Calculated properties

Calculations on a N substitutional on O in ZnO (charge +2, spin 1/2, about Cs symmetry, nucleus: N with 1 O at 1.36 Å and 3 Zn at 1.93 to 2.13 Å, part of the defect and with the most spin) with r2SCAN on HSE06 geometries (remark: this charge is never the stable one) yield a quadrupole coupling eQVzz/h of ¹⁴N of -5.23 MHz and a net spin on the atom (in its Voronoi cell) of 0.495 electrons.
Calculations on dichlorobis(cyclopentadienyl)hafnium adsorbed on amorphous HfO2 with 6.7 OH per nm² (1.19 nm² cell) with transition-state theory on rev-vdW-DF2//r2SCAN+rVV10 (remark: not checked against measurements; one patch of a glass that a learned potential made) yield a Arrhenius activation energy of molecular desorption (250 °C) of 1.06 eV, a log10 of the rate constant of molecular desorption in s⁻¹ (150 °C) of 5.0, a log10 of the rate constant of molecular desorption in s⁻¹ (250 °C) of 7.4, a log10 of the rate constant of molecular desorption in s⁻¹ (350 °C) of 9.0 and a log10 of the rate constant of molecular desorption in s⁻¹ (450 °C) of 10.2.
Calculations on a surface W atom (bonded to H and 10 W, and to C of the adsorbate; level with the adsorbate-free surface's top heavy atom) beside intact adsorbed pyridine on bare W(110) (coverage 0.88 per nm²) with r2SCAN ΔSCF on r2SCAN+rVV10 geometries (remark: its lab check passed, but had no case like this) yield a core-level W 4f7/2 binding energy (from the Fermi level, calibrated to one measured line) of 31.15 eV, a core-level W 4f7/2 binding-energy shift (relative to the substrate's own line) of -0.24 eV, an initial-state part of the W 4f7/2 shift (relative to the substrate's own line) of -0.11 eV and a final-state (screening) part of the W 4f7/2 shift (relative to the substrate's own line) of -0.13 eV.
With r2SCAN+rVV10, we obtain for thiophene adsorbed on bare cubic TaN(100), distorted (molecularly adsorbed at 0.65 per nm²) (remark: the thin slab distorts; the surface is metastable, as it has a lower form) a shortest bond from adsorbate C to surface Ta of 2.31 Å, a shortest bond from adsorbate S to surface Ta of 2.62 Å, a largest change in S-C bond length on adsorption of 0.168 Å, a largest change in C-C bond length on adsorption of 0.117 Å and a largest change in C-H bond length on adsorption of 0.016 Å.
Calculations on the gas-phase reaction Rh(allyl)3 + H2 → Rh(allyl)2H + propene with transition-state theory on ωB97M-V//PBE0-D3(BJ) (remark: not checked against measurements; oxidative addition wasn't searched) yield a log10 of the rate per molecule in s⁻¹ under 100 Pa of the co-reactant (200 °C) of -7.0, a log10 of the rate per molecule in s⁻¹ under 100 Pa of the co-reactant (300 °C) of -5.1 and a log10 of the rate per molecule in s⁻¹ under 100 Pa of the co-reactant (400 °C) of -3.7.
With r2SCAN+rVV10//rev-vdW-DF2, we obtain for splitting of AlH(CH3)* into AlH* + CH3* on the mixed aluminum/rhodium-terminated RhAl(110) surface (remark: this method puts whole depositions too far uphill; a bond is so stretched that an adsorbate may be little more than its pieces) a reaction energy (each species adsorbed separately) of 0.88 eV.
Calculations on Sc- and Ta-codoped o-Hf0.5Zr0.5O2 (Pca2₁), Sc at 12.5% and Ta at 12.5% of the cation sublattice (no applied stress, one SQS realization with cell contents Hf12Zr12Sc4Ta4O64) with HSE06 (remark: not checked against measurements) yield a calculated band gap (counting any defect levels) of 5.3 eV.
With scalar-relativistic Hartree-Fock, we obtain for the Hf–Re pair (neutral atoms, isolated) (lowest electronic state found, relative to the separated-atom limit) (remark: not checked against measurements; lacks spin-orbit coupling, which matters here) an interaction energy (1.1 Å apart) of 160.0 eV, an interaction energy (1.2 Å apart) of 97.79 eV, an interaction energy (1.3 Å apart) of 60.01 eV, an interaction energy (1.4 Å apart) of 36.88 eV, an interaction energy (1.5 Å apart) of 22.88 eV and an interaction energy (1.6 Å apart) of 14.60 eV.
With HSE06 on r2SCAN geometries, we obtain for an O atom (bonded to 2 Ga and 1 Zn; 3.34 Å from the defect) at an O vacancy holding one H (charge -1; as H on metal; the missing O was bonded to 1 Ga and 3 Zn; nearest metals Zn at 2.0 Å, Ga at 2.0 Å, In at 2.1 Å, Zn at 2.8 Å and Ga at 2.9 Å) in amorphous InGaZnO4 generated with a cooling rate of 3 K/ps (remark: such values missed their lab check; a learned potential made the glass; metals trap two of the electrons, and in HSE06 such forms are almost never as stable as charge +1) a quadrupole coupling C_Q of ¹⁷O of 5.22 MHz.
Calculations on a Ga atom (neighbours O at 1.80, 1.81, 1.82 and 1.96 Å; nearest metal Ga at 3.02 Å; 2.63 Å from the defect) at interstitial H (charge +1; as a hydroxyl; nearest metals Zn at 2.4 Å, In at 2.6 Å, Ga at 2.6 Å, In at 2.8 Å and In at 3.1 Å) in amorphous mixed oxide of indium, gallium and zinc in the atomic proportions 5:1:3 with r2SCAN (remark: not checked against measurements; a learned potential made the glass; without the cell's charged background, about 0.2 eV higher per unit of positive charge; with the core hole its sign may differ) yield an initial-state Ga 1s binding-energy shift (relative to its element's mean in the defect-free film) of 0.04 eV and an initial-state Ga 1s binding-energy shift (relative to the same atom without the defect) of 0.32 eV.
Calculations on a metal-ferroelectric-metal stack of (001)-oriented P4mm PbTiO3 and V(001) electrodes at zero bias (single-domain TiO2-terminated slab, 17 cation layers thick, bcc V constrained to the slab's in-plane lattice, abrupt contacts) with spin-polarized r2SCAN+rVV10 on geometries relaxed without spin (remark: the same calculation in r2SCAN+rVV10 missed its lab check; the electrode is strained by up to 7.9%; sensitive to the k-mesh; carriers spilled into the film in r2SCAN+rVV10, so barriers and fields reflect a pinned band edge, not the interface; includes any change in the interface's bonding) yield a change in the electron barrier on polarization switching (pointing away from the electrode minus toward it) of 0.23 eV.
Calculations on Zr5Pd9P7 in Amm2 (relaxed using the r2SCAN functional, a the shortest axis and b the longest) with LAK yield a product ρλ of resistivity and mean free path (constant mean free path, along a) of 51.8 ×10⁻¹⁶ Ω m², a product ρλ of resistivity and mean free path (constant mean free path, along b) of 75.3 ×10⁻¹⁶ Ω m², a product ρλ of resistivity and mean free path (constant mean free path, along c) of 42.8 ×10⁻¹⁶ Ω m² and a product ρλ of resistivity and mean free path (constant mean free path, from the conductivity's mean over directions) of 53.6 ×10⁻¹⁶ Ω m².
Calculations on [Mg(HO2)(H2O)5]+ in aqueous media (octahedral, singlet, ligand bound by 1 O, protonated at O; ligand, in any protonation state: peroxide) with ωB97M-V/SMD//B3LYP-D4 with no outer waters yield a HOMO energy of -9.200 eV, a LUMO energy (may be a diffuse state) of 0.483 eV, a continuum solvation energy of -356.3 kJ/mol and a dipole moment (about the center of mass) of 8.72 D.
With r2SCAN, we obtain for an O atom (bonded to 1 In, 1 Ga and 1 Zn; to 1 In, 1 Ga and 2 Zn without the defect; 2.90 Å from the defect) at interstitial H (charge -1; as a hydroxyl; nearest metals Zn at 2.3 Å, Zn at 2.3 Å, Zn at 2.5 Å, In at 2.6 Å and Ga at 2.7 Å) in amorphous mixed oxide of indium, gallium and zinc in the atomic proportions 5:1:6 (remark: not checked against measurements; a learned potential made the glass; it may ionize in a larger cell; metals trap two of the electrons, and in HSE06 such forms are almost never as stable as charge +1; includes a lasting rearrangement of the glass; without the cell's charged background, about 0.2 eV higher per unit of positive charge; with the core hole its sign may differ) an initial-state O 1s binding-energy shift (relative to its element's mean in the defect-free film) of -0.27 eV and an initial-state O 1s binding-energy shift (relative to the same atom without the defect) of -0.43 eV.
Calculations on the reaction [C4H11N]* + HfCl4 → [C4H11N]·HfCl4 at a full inhibitor layer of butylamine (bound by BuNH2 → C4H11N*; 1.7 per nm²), less one molecule per cell, on amorphous Si3N4 with 4.3 NH2 and 4.3 NH per nm² (1.16 nm² cell) with r2SCAN+rVV10 (remark: not checked against measurements; its edge-sharing tetrahedra may be unusually reactive; one patch of a glass that a learned potential made; the reference layer relaxed to a lower form; the slab has a lower form) yield a transition-state energy (relative to the separated reactants) of -0.36 eV, an activation barrier (from the adsorbed state) of 2.35 eV, a reaction energy (from the separated reactants to the adsorbed products) of -0.52 eV and a reaction energy (from the separated reactants to the separated products) of 0.70 eV.
Calculations on an additional H atom in a-TiSi (most stable site in one supercell, with Ti atoms at 1.86, 1.86, 1.90 and 1.91 Å) with r2SCAN (remark: a learned potential made the glass) yield a Bader charge of H of -0.69 e, a rough partial volume of H of 1.3 Å³ and a largest displacement of a host atom (one of Ti) of 0.19 Å.
Calculations on In2O3:F (Ia-3, [F] = 9.5×10²⁰ cm⁻³, 2.08% of O sites) (regularly spaced neutral dopants, constrained to the pristine r2SCAN cell, no SO coupling) with TASK on r2SCAN geometries (remark: the same calculation in HSE06 missed its lab check) yield a Fermi level above the valence band edge of 3.701 eV, a rise of the absorption edge of 1.046 eV, an optical effective mass of the electrons of 0.398 m_e and a unscreened plasma energy of 1.82 eV.
With RPBE//r2SCAN+rVV10, we obtain for the removal of one surface atom as RuO4(g) on RuAl(110) slab, initially bare, with O surface coverage of 16.0 atoms per square nanometre (surface unit cell of 1.00 nm²) (remark: not checked against measurements; a rebuilt layer, which a real surface needn't reach; an upper bound; r2SCAN+rVV10's magnetism here may be an artefact) a removal energy (at the easiest site found, with any ligands taken from the surface) of 14.77 eV.
With r2SCAN, we obtain for Cl on Si's site in Ta2Si in I4/mcm (remark: not checked against measurements) a formation energy relative to that of Cl's most stable site (extreme Ta-rich limit, where a native defect costs no energy) of 0.00 eV, a formation energy relative to that of Cl's most stable site (extreme Si-rich limit, where a native defect costs no energy) of 3.15 eV and a formation energy relative to that of Cl's most stable site (chemical potentials midway between their two extremes) of 0.00 eV.
Calculations on anatase TiO2 with 1 Ba for Ti and 2 interstitial H in 16 formula units (lowest arrangement found, stress-free, space group C2) with r2SCAN+rVV10 (remark: not checked against measurements) yield a shortest lattice constant of 3.760 Å, a middle lattice constant of 3.760 Å, a longest lattice constant of 10.205 Å, a volume per formula unit of 36.06 Å³ and a largest displacement from an ideal site of 0.99 Å.
Calculations on gaseous BiI (name: bismuth monoiodide) with ωB97M-V without VV10//ωB97X-D3(BJ) yield a dipole moment of 2.32 D.
With B2GP-PLYP-D3(BJ)//ωB97X-D3(BJ), we obtain for the reaction SnH3(NiPr2)(g) → SnH2(NiPr2)(g) + H(g) (remark: not checked against measurements) a bond dissociation energy at 0 K of 2.89 eV.
Calculations on an O atom (neighbours Ga at 1.80 Å (which has 4 O), Ga at 1.83 Å (4 O), In at 2.22 Å (4 O); 3.0 Å from the defect) at an O vacancy (charge 0; the missing O was bonded to 1 In and 3 Ga; nearest metals In at 1.8 Å, Ga at 1.9 Å, Ga at 2.3 Å, Ga at 2.3 Å and Ga at 3.2 Å) in amorphous In-Ga-O with In:Ga = 1:2 with LAK ΔSCF on r2SCAN geometries (remark: not checked against measurements; a learned potential made the glass) yield a core-level O 1s binding-energy shift (relative to its element's mean in the defect-free film) of -0.01 eV.
Calculations on H in an interstitial position in α-quartz GeO2 in P3121 with HSE06 (remark: the host's gap may be too narrow; not checked against measurements) yield a transition level above valence band (+1/-1) of 5.12 eV and a transition level below conduction band (+1/-1) of 0.73 eV.
Calculations on the reaction Ga* + F* + CH4(g) → Ga(CH3)* + HF(g) at a top Ga atom (originally bonded to 6 F) on GaF3(01-12) at its sixfold site (2.01 nm² cell) with RPBE//r2SCAN+rVV10 (remark: not checked against measurements; a state may be metastable) yield a reaction energy of the ligand's uptake of 0.80 eV.
With CCSD(T) with measured sublimation enthalpies, we obtain for the reaction Ru(C6H6)(tmm)(g) + 4 O2(g) → Ru(s) + C6H6(g) + 4 CO2(g) + 3 H2(g) (tmm: trimethylenemethane) a reaction enthalpy at 298 K of -18.43 eV.
With r2SCAN, we obtain for an O atom (bonded to 2 In and 2 Zn; 3.24 Å from the defect) at interstitial H (charge +1; as a hydroxyl; nearest metals Zn at 2.3 Å, Zn at 2.5 Å, In at 2.7 Å, Zn at 2.7 Å and In at 2.9 Å) in amorphous In-Zn-O with In:Zn = 1:1 (remark: such values missed their lab check; a learned potential made the glass; includes a lasting rearrangement of the glass; the sign means little, as η is near 1) a quadrupole coupling C_Q of ¹⁷O of 1.37 MHz and a field-gradient asymmetry η of 1.
Calculations on the aqueous conversion of [Hg(C3H3O4)(OH)(H2O)2] (distorted seesaw, singlet, ligand bound by 1 carboxyl O, protonated at carboxyl O) to [Hg(C3H3O4)(OH)] (linear, singlet, ligand bound by 1 carboxyl O, protonated at carboxyl O) (balanced by liquid water; ligand, in any protonation state: malonate) with PBE0-D3(BJ)/SMD//B3LYP-D4 with no outer waters (remark: not checked against measurements) yield a standard Gibbs energy change at 25 °C of -18.5 kJ/mol.
With r2SCAN, we obtain for interstitial H in amorphous In-Ga-Zn oxide (In:Ga:Zn = 2:1:3) (162-atom sample no. 4) (remark: a learned potential made the glass; the activation energy is too high, to judge by measurements) a long-range migration barrier from the deepest site (charge +1) of 1.27 eV.
Calculations on Cu(110) with one Cu atom 1.2 Å below the surface replaced by B (boron relaxes away from the ideal site) with rev-vdW-DF2 (remark: a whole plane shifted sideways, so it may depend on the slab's size) yield a height of B above the clean surface's top atoms of -0.20 Å, a displacement of B from the lattice site of 1.19 Å, a distance from B to the nearest Cu of 2.05 Å, a Bader charge of B of -0.12 e and a largest displacement of a host atom of 0.66 Å.
With transition-state theory on optB88-vdW//r2SCAN+rVV10 (no better than guessing on published processes), we obtain for the initial uptake of AsH3 with no inhibitor on Si0.5Ge0.5(100)-(2×1), with one Cl on each dimer atom versus amorphous SiO2 with 4.1 OH per nm² (P_prec = 10 Pa) (remark: r2SCAN+rVV10 missed its lab check on sticking probabilities; first steps on ideal surfaces, not a film's selectivity; one patch of a glass that a learned potential made; the limits are for a further step that takes 1 s or no time; the slab has a lower form; this approach missed its lab check on selectivity) a lower limit of log10 of the uptake rate on Cl-terminated SiGe over that on SiO2 (400 °C) of 6.5, a lower limit of log10 of the uptake rate on Cl-terminated SiGe over that on SiO2 (500 °C) of 5.6, a lower limit of log10 of the uptake rate on Cl-terminated SiGe over that on SiO2 (600 °C) of 4.9, a upper limit of log10 of the uptake rate on Cl-terminated SiGe over that on SiO2 (400 °C) of 8.4, a upper limit of log10 of the uptake rate on Cl-terminated SiGe over that on SiO2 (500 °C) of 7.3 and a upper limit of log10 of the uptake rate on Cl-terminated SiGe over that on SiO2 (600 °C) of 6.4.
With ωB97M(2) with measured sublimation enthalpies and rev-vdW-DF2's formation energy of the solid, we obtain for the reaction Pt(CH3)2(CO)2(g) + 2 SiH3Cl(g) → PtSi(s) + SiCl2(g) + 2 CO(g) + 3 H2(g) + 2 CH3(g) (remark: the same calculation in ωB97M-V missed its lab check) a reaction enthalpy at 298 K of 3.31 eV.